Computed values

When MnAuNiAl (Pmmm, No. 47) is calculated with rMS-RPBEl (remark: not the ground state; doubtful: it includes the strain energy of another functional's geometry), the formation enthalpy is -0.4 eV atom⁻¹. We ran PET-OMat-S (machine-learned potential) on Ge<sub>2</sub>SnSSe<sub>2</sub> (Imm2, No. 44) and found that its V/N is 24 Å³/atom. When Fr<sub>3</sub>RbAg<sub>4</sub> (Pmmm, No. 47) is calculated with r2SCAN meta-GGA, the V/N is 44 Å³/atom. We ran HSE06 hybrid DFT on Ca<sub>4</sub>ZnO<sub>5</sub> (I4, No. 79) and found that its theoretical band gap is 4.8 eV.